Calculated properties

* 4H-silicon carbide, Mg–B defect pair ($\mathrm{Mg_{Si}}$–$\mathrm{B_{C}}$), 4H polytype, charge 0, spin 1/2, on the hexagonal site of Si and the quasi-cubic site of C, about C1 symmetry, nucleus: Mg with 3 C at 2.05 to 2.15 Å and 1 B at 2.29 Å, part of the defect, 2.15 Å from the atom with the most spin: hybrid DFT (HSE06) (remark: this charge is never the stable one) quadrupole coupling eQVzz/h of ²⁵Mg -22.0 MHz, field-gradient asymmetry η 0.85, net spin on the atom (in its Voronoi cell) 0.041 electrons, net s spin on the atom (in its PAW sphere) -0.005 electrons, net p spin on the atom (in its PAW sphere) 0.016 electrons, net d spin on the atom (in its PAW sphere) 0.007 electrons
* tetragonal zirconium silicate [I4$_{1}$/amd], H–vacancy defect pair ($\mathrm{H_{i}}$–$\mathrm{V_{O}}$), charge -1, atom: Zr with 1 H at 1.93 Å and 7 O at 2.17 to 2.53 Å, 1.8 Å from the defect: r2SCAN ΔSCF (remark: such values missed their lab check, which had only other elements) core-level Zr 3d binding-energy shift (relative to the perfect crystal) -1.51 eV, initial-state part of the Zr 3d shift (relative to the perfect crystal) -0.83 eV, final-state (screening) part of the Zr 3d shift (relative to the perfect crystal) -0.68 eV
* ferroelectric t-PbZr$_{0.5}$Ti$_{0.5}$O$_{3}$(001) (P4mm) between (001)-oriented rhodium plates with no voltage across them, 16 cation planes thick, ending in (Zr,Ti)O2 below and PbO above, ordered alloy, fcc Rh strained to fit the film, single domain, at the top electrode: RPBE on r2SCAN+rVV10 geometries (remark: the same calculation in r2SCAN+rVV10 missed its lab check; the electrode is strained by up to 6.0%; an interface reacted; includes any change in the interface's bonding) change in the electron barrier on polarization switching (pointing away from the electrode minus toward it) 0.00 eV
* second transition state in the aqueous cleavage of the Si-H bond of Si(SiH3)(OH)2-H (a cluster model of silicon) by water (helped by NH3), 3 further explicit waters, etchant at 1 mol/L, associative path; at this point: Si-H breaks and H transfer: B3LYP-D4/C-PCM Si-H distance (bond to the leaving group) 2.066 Å, magnitude of the imaginary frequency 1225 cm-1
* monoclinic HfO$_{2}$(-111) with hydroxyl coverages of 2.3 OH/nm² (terminal) and 2.3 OH/nm² (bridging), reaction O-H* + InMe3 → O-InMe2* + CH4 (first ligand exchange), 1.31 nm² cell: RPBE//r2SCAN+rVV10 (remark: not checked against measurements) adsorption energy before reaction (negative if bound) 0.33 eV, reaction energy (from the separated reactants to the separated products) -0.88 eV, reaction energy (from the separated reactants to the separated products, at the best site found) -1.37 eV, reaction energy (from the separated reactants to the adsorbed products, before desorption) -0.66 eV, desorption energy of the gaseous product -0.22 eV
* reaction Ti(N(CH3)2)2Cl* → Ti(N(CH3)2)2* + Cl* on Si/Ti-terminated C54-TiSi2(131) (axes a < b < c): r2SCAN+rVV10//rev-vdW-DF2 (remark: the same calculation in rev-vdW-DF2 missed its lab check; the barrier may be too low, as DFT didn't follow the whole path) activation barrier from the adsorbed reactant 1.02 eV
* monolayer MoS$_{2}$ with one in 16 top-layer S atoms missing, etch step XeF2(g) → F (held as an anion, near the surface but with no covalent bond to it) + F (on 3 Mo) + Xe (near the surface, with no covalent bond to it) (XeF2 breaking its Xe-F bond), 1.40 nm² cell: HSE06-D3(BJ)//r2SCAN+rVV10 (remark: its k-points omit Γ, so the gap may be too wide) calculated gap of the thin slab with its surface states (before the step) 1.68 eV, highest occupied level of the slab (before the step, relative to vacuum) -6.29 eV, lowest unoccupied level of the slab (before the step, relative to vacuum) -4.61 eV
* the reaction CN* → C* + N* on Al/Co-terminated CoAl(110) precovered with 6.6 AlCl per nm², 0.91 nm² cell: optB88-vdW//rev-vdW-DF2 (remark: not checked against measurements; an adsorbed state may be short-lived) reaction energy (each species adsorbed separately) 0.46 eV
* dissociation of adsorbed HCOOH into adsorbed HCOO and H on Cl-precovered Ru(0001) (5.9 Cl atoms per nm²), 1.02 nm² cell: harmonic transition-state theory on rev-vdW-DF2 (remark: this method missed its lab check on clean surfaces' barriers; any barrier to entering the layer is left out) log10 of the reaction probability per collision from the gas (300 °C, if the layer doesn't block it) 0.0
* Pt(CH2CHCH2)2 adsorbed on Si-terminated PtSi(011) (axes b < a < c) precovered with 15.8 Si per nm², 1.58 nm² cell: rev-vdW-DF2 (remark: this method missed its lab check on clean surfaces; the surface itself rearranges; the search may have missed a lower arrangement of the layer; it binds differently on the clean surface) change in adsorption energy from the clean surface (positive if weaker) 0.93 eV
* non-crystalline In-Zn oxide of metal composition In:Zn = 1:2, Zn atom (bonded to 4 O; 3.21 Å from the defect) at interstitial H (charge -1; as a hydroxyl; nearest metals Zn at 2.5 Å, In at 2.8 Å, Zn at 2.9 Å, Zn at 3.1 Å and In at 3.1 Å): DFT (r2SCAN) (remark: not checked against measurements; a learned potential made the glass; it may ionize in a larger cell; metals trap two of the electrons, and in HSE06 such forms are almost never as stable as charge +1; without the cell's charged background, about 0.2 eV higher per unit of positive charge; with the core hole its sign may differ) initial-state Zn 1s binding-energy shift (relative to its element's mean in the defect-free film) 0.09 eV, initial-state Zn 1s binding-energy shift (relative to the same atom without the defect) -0.04 eV
* corundum (alumina), Re-for-Al substitution ($\mathrm{Re_{Al}}$), net spin 0 μB at charge +4 and 1 μB at charge +3: hybrid DFT (HSE06) (remark: an unsure charge correction; such barriers missed their lab check, and real ones can be far lower) classical capture barrier from the configuration-coordinate curves (hole capture at charge +3) 0.07 eV, Marcus capture barrier (hole capture at charge +3) 0.07 eV
* silicon, Li–Pt defect pair ($\mathrm{Li_{i}}$–$\mathrm{Pt_{Si}}$), charge 0, spin 1/2, about C1 symmetry, nucleus: Si with 4 Si at 2.35 to 2.36 Å, 3.86 Å from the atom with the most spin, mean of 2 alike: r2SCAN on HSE06 geometries (remark: the ground state is unsure) net spin on the atom (in its Voronoi cell) 0.032 electrons
* amorphous SiO2 with 4.1 OH per nm², Nb atom (in F3Nb; bonded to 3 F, and to 3 O of the surface) of the adsorbed product of the step O-H* + O-NbF4* → (O)2NbF3* + HF (earlier: NbF5 monomer binds at O-H and loses F as HF), coverage 0.69 per nm²: HSE06 ΔSCF on r2SCAN+rVV10 geometries (remark: not checked against measurements; one small patch, and a learned potential made the glass; the surface is metastable, as it has a lower form; the product may have lower forms; less sure, as electrons probably drifted into a level that the hole pulls down; less sure for a transition metal in a compound) core-level Nb 3d5/2 binding-energy shift (relative to Nb bonded to 5 F in gaseous NbF5) -2.31 eV
* the product complex of the gas-phase protolysis SiF4 + CH3C(O)OH → SiF3OC(CH3)(O) + HF, singlet: ωB97M-V//ωB97X-D3(BJ) (remark: not checked against measurements) enthalpy at 298 K relative to the separated reactants 18.7 kJ/mol
* the aqueous oxidation of the Ge-Te bond of GeH2(OH)-TeGeH3 (a cluster model of GeTe) by Br2, 3 further explicit waters, etchant at 1 mol/L, multistep oxidation: LC-ωPBE-D3(BJ)/SMD//B3LYP-D4 (remark: this method missed its lab check; the change with temperature is unreliable) log10 of the Eyring rate per bond in s⁻¹ (80 °C, 1 mol/L of etchant) 7.5
* amorphous In-Ga-Zn oxide (In:Ga:Zn = 2:2:1), O atom (neighbours Ga at 1.81 Å (which has 4 O), Zn at 2.00 Å (5 O), In at 2.15 Å (6 O), In at 2.51 Å (6 O)), defect-free, quenched sample 8, 1 eV broadening, energy scale calibrated to ZnO's measured peak: LAK with a full core hole on r2SCAN geometries (remark: such values missed their lab check; a learned potential made the glass) onset of the O K-edge absorption (where the cross-section reaches 0.25 Mb) 532.05 eV, centroid of the O K-edge absorption (over 528 to 548 eV) 538.73 eV, peak energy of the O K-edge absorption (1st of 3 peaks) 534.5 eV, peak energy of the O K-edge absorption (2nd of 3 peaks) 538.3 eV, peak energy of the O K-edge absorption (3rd of 3 peaks) 542.1 eV
* non-crystalline In-Zn oxide of metal composition In:Zn = 1:1, Zn atom (bonded to 4 O; 2.67 Å from the defect) at interstitial H (charge -1; as H on metal; nearest metals Zn at 1.6 Å, In at 2.0 Å, Zn at 2.4 Å, Zn at 2.7 Å and Zn at 3.1 Å): LAK on r2SCAN geometries (remark: such values missed their lab check; a learned potential made the glass; usually not the lowest form at this charge; includes a lasting rearrangement of the glass) quadrupole coupling C_Q of ⁶⁷Zn 19.2 MHz
* OH⁻ attack on a SiH$_{2}$(GeH$_{3}$)-GeH$_{3}$ cluster representing SiGe with Si–Ge bond rupture in aqueous medium, no further explicit waters, etchant at 1 mol/L, associative path: r2SCAN-D4/SMD//B3LYP-D4 (remark: this method missed its lab check; with so few waters the separated reactants lie too high, so the etchant seems too reactive) Gibbs energy of the reactant complex relative to the separated reactants (25 °C) 14.2 kJ/mol, Gibbs energy of the first transition state relative to the separated reactants (Si-O forms, 25 °C) 25.1 kJ/mol, Gibbs energy of the first intermediate relative to the separated reactants (adduct, 25 °C) -24.3 kJ/mol, Gibbs energy of the second transition state relative to the separated reactants (Si-Ge breaks, 25 °C) -19.6 kJ/mol, Gibbs energy of the second intermediate relative to the separated reactants (with the bond broken and a new group on the center, 25 °C) -53.3 kJ/mol, Gibbs energy of the third transition state relative to the separated reactants (H transfer, 25 °C) -41.1 kJ/mol
* wurtzite ZnS doped with 33.3% Mg on the cation sites, stress-free, one quasi-random Zn32Mg16S48 cell, single domain: hybrid DFT (HSE06) (remark: not checked against measurements) elastic constant C11 109 GPa, elastic constant C12 54 GPa, elastic constant C13 44 GPa, elastic constant C33 121 GPa, elastic constant C44 25 GPa
* clean m-ZrO$_{2}$(-111), surface Zr atom (bonded to 6 O, and to Cl of the adsorbate; 1.3 Å below the adsorbate-free surface's top heavy atom; one of 4 alike) beside reacted GeCl4 (split into Cl3Ge (on O and Zr) and Cl (on Zr)), coverage 0.75 per nm²: r2SCAN+rVV10 (remark: other products may be lower) shortest bond length Zr-O 2.05 Å, longest bond length Zr-O 2.22 Å, bond length Zr-Cl (to the adsorbate) 2.63 Å
* amorphous In-Zn oxide (In:Zn = 5:1), O atom (bonded to 4 In; 3.78 Å from the defect) at interstitial H (charge -1; as a hydroxyl; nearest metals Zn at 2.4 Å, In at 2.6 Å, In at 2.6 Å, In at 2.7 Å and In at 2.9 Å): DFT (r2SCAN) (remark: not checked against measurements; a learned potential made the glass; metals trap two of the electrons, and in HSE06 such forms are almost never as stable as charge +1; includes a lasting rearrangement of the glass; without the cell's charged background, about 0.2 eV higher per unit of positive charge; with the core hole its sign may differ) initial-state O 1s binding-energy shift (relative to its element's mean in the defect-free film) -0.11 eV, initial-state O 1s binding-energy shift (relative to the same atom without the defect) 0.06 eV
* the reaction SiH2I* → SiH2* + I* on Sc/Si-terminated ScSi(010) (axes c < a < b): harmonic transition-state theory on r2SCAN+rVV10//rev-vdW-DF2 (remark: the same calculation in rev-vdW-DF2 missed its lab check on barriers) log10 of the backward rate constant in s⁻¹ (300 °C, per site at unit coverages) 4.3
* ligand-exchange pathway from GeH$_{3}$Cl + SiH$_{4}$ to GeH$_{4}$ + SiH$_{3}$Cl in the gas phase: transition-state theory with Eckart tunneling on CCSD(T)//ωB97X-D3(BJ) (remark: not checked against measurements; its basis overbinds saddles with such heavy atoms, so the barrier is probably too low) log10 of the rate constant in cm³ molecule⁻¹ s⁻¹ (100 °C, high-pressure limit) -39.4, log10 of the rate constant in cm³ molecule⁻¹ s⁻¹ (200 °C, high-pressure limit) -33.6, log10 of the rate constant in cm³ molecule⁻¹ s⁻¹ (300 °C, high-pressure limit) -29.8, log10 of the rate constant in cm³ molecule⁻¹ s⁻¹ (400 °C, high-pressure limit) -27.1
* diamond (carbon), Cd substitutional ($\mathrm{Cd_{C}}$), charge 0, spin 1, about C3v symmetry: r2SCAN on HSE06 geometries net spin on all the C atoms 1.79 electrons, net spin on all the Cd atoms 0.21 electrons
* additional B atom in a-TaN, in one cell, at the highest saddle of the easiest endless path, with nearby atoms N 2.03, Ta 2.08, Ta 2.13, Ta 2.26, Ta 2.27, Ta 2.28, Ta 2.53 Å away, without zero-point energy: RPBE on rescaled r2SCAN geometries (remark: not checked against measurements; for H in metallic glasses such barriers are mostly above the measured ones; a learned potential made the glass) activation energy of permeation (per atom, from α-rhombohedral B) 2.60 eV
* cubic ordered In$_{0.25}$Al$_{0.75}$P [P-43m], Ta-for-In substitution ($\mathrm{Ta_{In}}$), an ordered alloy: r2SCAN with HSE06 band edges zero phonon line (hole capture at charge 0) 1.30 eV, relaxation energy (hole capture at charge 0) 0.16 eV, mean phonon energy (hole capture at charge 0) 45 meV, lower bound on the Huang Rhys factor (hole capture at charge 0) 3.6, classical barrier to nonradiative capture (hole capture at charge 0) 2.04 eV, emission width at 300 K (hole capture at charge 0) 0.24 eV
* hydroxylated (001) surface of anatase TiO$_{2}$ with 4.7 terminal OH groups per nm², surface O atom (bonded to Ti, and to Si of the adsorbate; accepting an H bond from O; 0.1 Å above the adsorbate-free surface's top heavy atom) beside the adsorbed product of the step O-H* + SiCl4 → O-SiCl3* + HCl, coverage 0.78 per nm²: r2SCAN ΔSCF on r2SCAN+rVV10 geometries (remark: its lab check passed, but had no case like this; the real surface's full reconstruction is left out; the product may have lower forms) core-level O 1s binding energy (from the vacuum level of the adsorbate-free surface, calibrated to one measured line) 536.88 eV, core-level O 1s binding-energy shift (relative to the substrate's own line) 1.23 eV, initial-state part of the O 1s shift (relative to the substrate's own line) 0.19 eV, final-state (screening) part of the O 1s shift (relative to the substrate's own line) 1.04 eV
* TiN [Fm-3m], cleavage through a sheet of Ir on Ti sites in the (100) plane, 2.79 Ir per nm² or 1 per 4 primitive cells of the plane, neutral cell, cut between atomic planes 2.12 Å apart, with Ti and N outermost on both sides: PBEsol on rescaled r2SCAN geometries (remark: not checked against measurements; may be of another magnetic state) change in the rigid work of separation per Ir atom (from the pure crystal's) -1.35 eV, peak traction (in rigid separation, estimated at r2SCAN's peak opening) 30.2 GPa, relative change in the peak traction (from the pure crystal's, estimated at r2SCAN's peak opening) -10.0 %
* bare β-Si3N4(0001), band of the N-C stretch of CH2 bonded to C and N (the 4th highest in wavenumber of 4 such; one mode per cell) at the reacting site after the step Hf(NEtMe)4 → Hf(NEtMe)3* + NEtMe*, 1.5 nm² cell: DFT (PBEsol) (remark: such values missed their lab check in r2SCAN+rVV10; the product may have lower forms) harmonic wavenumber 816 cm-1
* an N dangling bond (backed by two Si) with added CH3 near the interface of Si4O5N2 on Si(001), 4.5 Å into the amorphous Si4O5N2 from interface 2: HISS (remark: one site in one model; the site was built around H, so may be tight; a lower structure may be missing; not checked against measurements) passivation reaction energy (negative if exothermic) exchanging atoms with graphite and H2 molecules (Fermi level at mid-gap of Si) -1.90 eV, passivation reaction energy (negative if exothermic) from CH4, releasing 1/2 H2 (Fermi level at mid-gap of Si) -0.44 eV
* extra Fe atom in OSG (SiCOH) with a methyl group on every Si, mean over cells' lowest sites: PBEsol on r2SCAN geometries (remark: not checked against measurements; the glass is a bond-switching model) transition level above valence band (+2/+1) 1.39 eV, transition level above valence band (+1/0) 3.06 eV, transition level above valence band (0/-1) 4.51 eV